Calculated properties

According to r²SCAN, an O atom (bonded to 1 In and 2 Ga; 2.87 Å from the defect) at interstitial H (charge +1; as a hydroxyl; nearest metals Ga at 2.5 Å, In at 2.6 Å, Ga at 2.6 Å, In at 2.6 Å and Ga at 2.7 Å) in amorphous InGaO_x (In/Ga = 1/5) (remark: not checked against measurements; a learned potential made the glass; without the cell's charged background, about 0.2 eV higher per unit of positive charge; with the core hole its sign may differ) has an initial-state O 1s binding-energy shift (relative to its element's mean in the defect-free film) of 0.36 eV and an initial-state O 1s binding-energy shift (relative to the same atom without the defect) of 0.20 eV.
At the r²SCAN level, an O atom (bonded to 2 In and 1 Ga; 1.60 Å from the defect) at interstitial H (charge +1; as a hydroxyl; nearest metals In at 2.5 Å, In at 2.6 Å, In at 2.6 Å, In at 2.7 Å and Ga at 2.8 Å) in amorphous InGaZnO_x (In/Ga/Zn molar ratio 4/1/1) (remark: not checked against measurements; a learned potential made the glass; without the cell's charged background, about 0.2 eV higher per unit of positive charge; with the core hole its sign may differ) shows an initial-state O 1s binding-energy shift (relative to its element's mean in the defect-free film) of -0.01 eV and an initial-state O 1s binding-energy shift (relative to the same atom without the defect) of 0.31 eV.
According to r²SCAN, an O atom (bonded to 1 In, 1 Ga and 2 Zn; 3.99 Å from the defect) at interstitial H (charge -1; as a hydroxyl; nearest metals Zn at 2.2 Å, Zn at 2.4 Å, In at 2.5 Å, Zn at 2.7 Å and In at 2.7 Å) in amorphous InGaZnO_x (In/Ga/Zn molar ratio 5/1/6) (remark: not checked against measurements; a learned potential made the glass; it may ionize in a larger cell; metals trap two of the electrons, and in HSE06 such forms are almost never as stable as charge +1; without the cell's charged background, about 0.2 eV higher per unit of positive charge; with the core hole its sign may differ) has an initial-state O 1s binding-energy shift (relative to its element's mean in the defect-free film) of -0.12 eV and an initial-state O 1s binding-energy shift (relative to the same atom without the defect) of 0.01 eV.
At the r²SCAN level, an O atom (bonded to 2 In and 1 Ga; 3.45 Å from the defect) at interstitial H (charge +1; as a hydroxyl; nearest metals Ga at 2.3 Å, In at 2.4 Å, Ga at 2.6 Å, In at 3.0 Å and In at 3.4 Å) in amorphous InGaO_x (In/Ga = 2/1) (remark: not checked against measurements; a learned potential made the glass; without the cell's charged background, about 0.2 eV higher per unit of positive charge; with the core hole its sign may differ) shows an initial-state O 1s binding-energy shift (relative to its element's mean in the defect-free film) of 0.02 eV and an initial-state O 1s binding-energy shift (relative to the same atom without the defect) of 0.37 eV.
According to r²SCAN, an O atom (bonded to 2 Ga and 1 Zn; 3.37 Å from the defect) at interstitial H (charge -1; as a hydroxyl; nearest metals Ga at 2.3 Å, Zn at 2.5 Å, Zn at 2.8 Å, Ga at 2.9 Å and In at 2.9 Å) in amorphous InGaZnO_x (In/Ga/Zn molar ratio 2/3/1) (remark: not checked against measurements; a learned potential made the glass; it may ionize in a larger cell; metals trap two of the electrons, and in HSE06 such forms are almost never as stable as charge +1; without the cell's charged background, about 0.2 eV higher per unit of positive charge; with the core hole its sign may differ) has an initial-state O 1s binding-energy shift (relative to its element's mean in the defect-free film) of -0.29 eV and an initial-state O 1s binding-energy shift (relative to the same atom without the defect) of -0.01 eV.
At the r²SCAN level, an O atom (bonded to 2 In and 1 Zn; to 2 In and 2 Zn without the defect; 2.90 Å from the defect) at an O vacancy holding one H (charge +1; as H on metal; the missing O was bonded to 1 In, 1 Ga and 1 Zn; nearest metals Ga at 1.7 Å, Zn at 1.8 Å, In at 2.3 Å, Zn at 3.4 Å and In at 3.5 Å) in amorphous InGaZnO_x (In/Ga/Zn molar ratio 5/1/3) (remark: not checked against measurements; a learned potential made the glass; without the cell's charged background, about 0.2 eV higher per unit of positive charge; with the core hole its sign may differ) shows an initial-state O 1s binding-energy shift (relative to its element's mean in the defect-free film) of -0.02 eV and an initial-state O 1s binding-energy shift (relative to the same atom without the defect) of 0.10 eV.
At the r²SCAN level, an O atom (bonded to 1 In, 1 Ga and 1 Zn; 3.41 Å from the defect) at an O vacancy holding one H (charge +1; as H on metal; the missing O was bonded to 1 In, 1 Ga and 1 Zn; nearest metals Ga at 2.1 Å, Zn at 2.1 Å, In at 2.7 Å, Ga at 2.7 Å and Zn at 3.1 Å) in amorphous InGaZnO_x (In/Ga/Zn molar ratio 1/4/1) (remark: not checked against measurements; a learned potential made the glass; without the cell's charged background, about 0.2 eV higher per unit of positive charge; with the core hole its sign may differ) shows an initial-state O 1s binding-energy shift (relative to its element's mean in the defect-free film) of -0.27 eV and an initial-state O 1s binding-energy shift (relative to the same atom without the defect) of 0.00 eV.
According to r²SCAN, an O atom (bonded to 4 Zn; 2.70 Å from the defect) at an O vacancy holding one H (charge -1; as H on metal; the missing O was bonded to 2 In and 1 Zn; nearest metals In at 1.7 Å, Zn at 1.8 Å, In at 2.6 Å, Zn at 2.8 Å and In at 3.0 Å) in amorphous InZnO_x (In/Zn = 1/5) (remark: not checked against measurements; a learned potential made the glass; it may ionize in a larger cell; metals trap two of the electrons, and in HSE06 such forms are almost never as stable as charge +1; without the cell's charged background, about 0.2 eV higher per unit of positive charge; with the core hole its sign may differ) has an initial-state O 1s binding-energy shift (relative to its element's mean in the defect-free film) of -0.01 eV and an initial-state O 1s binding-energy shift (relative to the same atom without the defect) of 0.10 eV.
According to r²SCAN, an O atom (bonded to 3 Ga; 2.70 Å from the defect) (the lower in shift of 2 such) at interstitial H (charge -1; as H on metal; nearest metals Ga at 1.6 Å, Ga at 2.0 Å, Ga at 2.7 Å, Ga at 2.9 Å and Ga at 2.9 Å) in amorphous form of Ga2O3 (remark: not checked against measurements; a learned potential made the glass; usually not the lowest form at this charge; without the cell's charged background, about 0.2 eV higher per unit of positive charge; with the core hole its sign may differ) has an initial-state O 1s binding-energy shift (relative to its element's mean in the defect-free film) of -0.45 eV and an initial-state O 1s binding-energy shift (relative to the same atom without the defect) of -0.11 eV.
According to r²SCAN, an O atom (bonded to 1 Ga and 2 Zn; to 1 Ga and 3 Zn without the defect; 3.06 Å from the defect) at an O vacancy with one H 2.8 Å away (charge -1; as H on metal; the missing O was bonded to 1 Ga and 2 Zn; the metals nearest to the vacant site are Zn at 1.5 Å, Ga at 1.6 Å, Zn at 1.9 Å, Zn at 3.2 Å and Zn at 3.5 Å) in amorphous GaZnO_x (Ga/Zn = 1/5) (remark: not checked against measurements; a learned potential made the glass; metals trap two of the electrons, and in HSE06 such forms are almost never as stable as charge +1; without the cell's charged background, about 0.2 eV higher per unit of positive charge; with the core hole its sign may differ) has an initial-state O 1s binding-energy shift (relative to its element's mean in the defect-free film) of -0.17 eV and an initial-state O 1s binding-energy shift (relative to the same atom without the defect) of -0.35 eV.
According to r²SCAN, an O atom (neighbours Ga at 1.79 Å (which has 4 O), Ga at 1.97 Å (5 O), In at 2.11 Å (6 O)) in amorphous InGaO_x (In/Ga = 1/2) (pristine structure from quench run 7) (remark: not checked against measurements; a learned potential made the glass) has an initial-state O 1s binding-energy shift (relative to its element's mean in the defect-free film) of -0.66 eV.
At the r²SCAN level, an O atom (bonded to 2 In and 1 Zn; to 3 In without the defect; 2.20 Å from the defect) at an O vacancy holding one H (charge +1; as H on metal; the missing O was bonded to 1 In and 3 Zn; nearest metals In at 1.8 Å, Zn at 2.1 Å, Zn at 2.2 Å, Zn at 2.2 Å and In at 3.3 Å) in amorphous InZnO_x (In/Zn = 1/3) (remark: not checked against measurements; a learned potential made the glass; without the cell's charged background, about 0.2 eV higher per unit of positive charge; with the core hole its sign may differ) shows an initial-state O 1s binding-energy shift (relative to its element's mean in the defect-free film) of -0.45 eV and an initial-state O 1s binding-energy shift (relative to the same atom without the defect) of 0.35 eV.
At the r²SCAN level, an O atom (bonded to 2 In, 1 Ga and 1 Zn; 3.50 Å from the defect) at interstitial H (charge -1; as H on metal; nearest metals In at 1.8 Å, In at 2.1 Å, In at 2.8 Å, Ga at 3.1 Å and In at 3.2 Å) in amorphous In-Ga-Zn oxide (In:Ga:Zn = 2:1:1) (remark: not checked against measurements; a learned potential made the glass; usually not the lowest form at this charge; without the cell's charged background, about 0.2 eV higher per unit of positive charge; with the core hole its sign may differ) shows an initial-state O 1s binding-energy shift (relative to its element's mean in the defect-free film) of 0.10 eV and an initial-state O 1s binding-energy shift (relative to the same atom without the defect) of -0.29 eV.
At the r²SCAN level, an O atom (bonded to 1 Ga and 3 Zn; 2.74 Å from the defect) at interstitial H (charge -1; as H on metal; nearest metals Zn at 1.6 Å, Zn at 2.0 Å, Zn at 2.4 Å, Ga at 2.5 Å and Ga at 2.9 Å) in amorphous Ga-Zn oxide (Ga:Zn = 1:2) (remark: not checked against measurements; a learned potential made the glass; usually not the lowest form at this charge; includes a lasting rearrangement of the glass; without the cell's charged background, about 0.2 eV higher per unit of positive charge; with the core hole its sign may differ) shows an initial-state O 1s binding-energy shift (relative to its element's mean in the defect-free film) of 0.41 eV and an initial-state O 1s binding-energy shift (relative to the same atom without the defect) of -0.05 eV.
According to r²SCAN, an O atom (bonded to 4 Zn; 3.18 Å from the defect) at an O vacancy (charge +2; the missing O was bonded to 2 In and 2 Zn; nearest metals Zn at 2.1 Å, Zn at 2.3 Å, In at 2.4 Å, In at 2.4 Å and Zn at 2.8 Å) in amorphous InZnO_x (In/Zn = 1/2) (remark: not checked against measurements; a learned potential made the glass; includes a lasting rearrangement of the glass; without the cell's charged background, about 0.2 eV higher per unit of positive charge; with the core hole its sign may differ) has an initial-state O 1s binding-energy shift (relative to its element's mean in the defect-free film) of -0.32 eV and an initial-state O 1s binding-energy shift (relative to the same atom without the defect) of -0.03 eV.
At the r²SCAN level, an O atom (bonded to 1 In and 2 Ga; 2.40 Å from the defect) at an O vacancy holding one H (charge -1; as H on metal; the missing O was bonded to 1 In, 2 Ga and 1 Zn; nearest metals Ga at 1.8 Å, Ga at 2.2 Å, In at 2.5 Å, Ga at 3.0 Å and Zn at 3.2 Å) in amorphous InGaZnO_x (In/Ga/Zn molar ratio 3/2/1) (remark: not checked against measurements; a learned potential made the glass; it may ionize in a larger cell; metals trap two of the electrons, and in HSE06 such forms are almost never as stable as charge +1; includes a lasting rearrangement of the glass; without the cell's charged background, about 0.2 eV higher per unit of positive charge; with the core hole its sign may differ) shows an initial-state O 1s binding-energy shift (relative to its element's mean in the defect-free film) of 0.40 eV and an initial-state O 1s binding-energy shift (relative to the same atom without the defect) of 0.10 eV.
According to r²SCAN, an O atom (neighbours Ga at 1.86 Å (which has 4 O), Zn at 2.02 Å (4 O), Zn at 2.03 Å (4 O), Zn at 2.11 Å (4 O)) in amorphous In-Ga-Zn oxide (In:Ga:Zn = 1:3:6) (defect-free, quenched sample 8) (remark: not checked against measurements; a learned potential made the glass) has an initial-state O 1s binding-energy shift (relative to its element's mean in the defect-free film) of 0.46 eV.
According to r²SCAN, an O atom (bonded to 2 In and 2 Zn; 2.61 Å from the defect) at interstitial H (charge -1; as a hydroxyl; nearest metals Zn at 2.3 Å, In at 2.5 Å, Zn at 2.5 Å, In at 2.7 Å and In at 3.0 Å) in amorphous InGaZnO_x (In/Ga/Zn molar ratio 3/1/1) (remark: not checked against measurements; a learned potential made the glass; metals trap two of the electrons, and in HSE06 such forms are almost never as stable as charge +1; without the cell's charged background, about 0.2 eV higher per unit of positive charge; with the core hole its sign may differ) has an initial-state O 1s binding-energy shift (relative to its element's mean in the defect-free film) of -0.26 eV and an initial-state O 1s binding-energy shift (relative to the same atom without the defect) of -0.18 eV.
According to r²SCAN, an O atom (bonded to 2 Ga and 2 Zn; 3.11 Å from the defect) at interstitial H (charge -1; as H on metal; nearest metals Zn at 1.7 Å, Zn at 1.7 Å, Ga at 3.1 Å, Ga at 3.2 Å and Ga at 3.4 Å) in amorphous GaZnO_x (Ga/Zn = 1/1) (remark: not checked against measurements; a learned potential made the glass; usually not the lowest form at this charge; without the cell's charged background, about 0.2 eV higher per unit of positive charge; with the core hole its sign may differ) has an initial-state O 1s binding-energy shift (relative to its element's mean in the defect-free film) of -0.23 eV and an initial-state O 1s binding-energy shift (relative to the same atom without the defect) of -0.31 eV.
At the r²SCAN level, an O atom (bonded to 4 In; 2.66 Å from the defect) (the lower in shift of 2 such) at an O vacancy with one H 3.1 Å away (charge -1; as H on metal; the missing O was bonded to 4 In; the metals nearest to the vacant site are In at 1.7 Å, In at 1.9 Å, In at 2.2 Å, In at 3.1 Å and In at 3.7 Å) in amorphous InGaZnO_x (In/Ga/Zn molar ratio 10/1/1) (remark: not checked against measurements; a learned potential made the glass; it may ionize in a larger cell; metals trap two of the electrons, and in HSE06 such forms are almost never as stable as charge +1; without the cell's charged background, about 0.2 eV higher per unit of positive charge; with the core hole its sign may differ) shows an initial-state O 1s binding-energy shift (relative to its element's mean in the defect-free film) of 0.26 eV and an initial-state O 1s binding-energy shift (relative to the same atom without the defect) of -0.03 eV.
According to r²SCAN, an O atom (bonded to 3 In and 1 Zn; 3.93 Å from the defect) at interstitial H (charge -1; as H on metal; nearest metals In at 1.8 Å, In at 2.1 Å, In at 2.4 Å, Zn at 3.0 Å and Zn at 3.1 Å) in amorphous InZnO_x (In/Zn = 2/1) (remark: not checked against measurements; a learned potential made the glass; usually not the lowest form at this charge; without the cell's charged background, about 0.2 eV higher per unit of positive charge; with the core hole its sign may differ) has an initial-state O 1s binding-energy shift (relative to its element's mean in the defect-free film) of 0.40 eV and an initial-state O 1s binding-energy shift (relative to the same atom without the defect) of -0.18 eV.
According to r²SCAN, an O atom (bonded to 1 In, 1 Ga and 1 Zn; 3.40 Å from the defect) at an O vacancy with one H 4.2 Å away (charge -1; as H on metal; the missing O was bonded to 2 In and 1 Zn; the metals nearest to the vacant site are In at 1.6 Å, In at 1.8 Å, Zn at 2.2 Å, Zn at 2.6 Å and In at 3.4 Å) in low-density a-InGaZnO4 (ρ = 5.24 g/cm³) (remark: not checked against measurements; a learned potential made the glass; metals trap two of the electrons, and in HSE06 such forms are almost never as stable as charge +1; without the cell's charged background, about 0.2 eV higher per unit of positive charge; with the core hole its sign may differ) has an initial-state O 1s binding-energy shift (relative to its element's mean in the defect-free film) of -0.51 eV and an initial-state O 1s binding-energy shift (relative to the same atom without the defect) of 0.30 eV.
At the r²SCAN level, an O atom (bonded to 2 In and 2 Ga; to 2 In and 1 Ga without the defect; 3.67 Å from the defect) at interstitial H (charge -1; as H on metal; nearest metals In at 1.8 Å, In at 2.2 Å, In at 2.5 Å, Ga at 3.0 Å and Ga at 3.2 Å) in amorphous In-Ga oxide (In:Ga = 1:1) (remark: not checked against measurements; a learned potential made the glass; usually not the lowest form at this charge; without the cell's charged background, about 0.2 eV higher per unit of positive charge; with the core hole its sign may differ) shows an initial-state O 1s binding-energy shift (relative to its element's mean in the defect-free film) of -0.26 eV and an initial-state O 1s binding-energy shift (relative to the same atom without the defect) of 0.06 eV.
According to r²SCAN, an O atom (bonded to 4 In; 2.91 Å from the defect) at an O vacancy holding two H (charge +2; as one H on metal and a hydroxyl; the missing O was bonded to 3 In; nearest metals In at 2.0 Å, In at 2.3 Å, In at 2.7 Å, Zn at 2.8 Å and In at 3.5 Å) in amorphous In-Zn oxide (In:Zn = 5:1) (remark: not checked against measurements; a learned potential made the glass; without the cell's charged background, about 0.2 eV higher per unit of positive charge; with the core hole its sign may differ) has an initial-state O 1s binding-energy shift (relative to its element's mean in the defect-free film) of 0.56 eV and an initial-state O 1s binding-energy shift (relative to the same atom without the defect) of 0.08 eV.